{"formula": "Bi(0001) in contact with Ti-terminated Ti2GaC(0001) (211 MAX type)", "xc": "r2SCAN+rVV10", "work of interfacial separation per unit area [J/m^2]": 1.87, "adhesion work (no more than twice the surface energy of the metal) [J/m^2]": 0.62, "wetting angle θ [deg]": 0, "equilibrium interfacial distance d0 [Å]": 2.43}